DFT results

Task: estimate the r2SCAN+rVV10 result for single sodium atom on free-standing graphene with a V6 hexavacancy (one ring) (at the site where it adsorbs).
Answer: atoms-in-molecules (AIM) charge on Na 0.86 e, Hirshfeld spin moment of Na 0.01 μB, total magnetization 1 μB and nearest-neighbour Na–C distance 2.52 Å